Computed values

compound & symmetry & system & method & remark & result \\
\hline
lead zirconium titanium oxide Pb$_{3}$ZrTi$_{2}$O$_{9}$ & Cmmm, orthorhombic & - & PBEsol & doubtful & hole mass (harmonic mean over directions) 0.465 m_e \\
scandium indium gallium oxide ScInGa$_{2}$O$_{6}$ & R3, rhombohedral & +2.25% equibiaxial strain in (0001) & PW91 & doubtful & hole mass (harmonic mean over directions) 2.146 m_e \\
rhombohedral double perovskite Ba$_{2}$BiTaO$_{6}$ & - & under uniaxial strain of -1% in the [1$\bar{1}$00] direction & PBE & doubtful: the cells may differ in a second way, such as a distortion that only some of them made, so their differences needn't come from the stated change & hole mass (harmonic mean over directions) 0.432 m_e; energy relative to the unstrained cell -0.579 meV/atom; uniaxial stress, positive in tension -0.061 GPa \\
cesium thallium tin fluoride CsTlSnF$_{6}$ & P3m1, trigonal & - & PBE & doubtful & hole mass (harmonic mean over directions) 3.124 m_e \\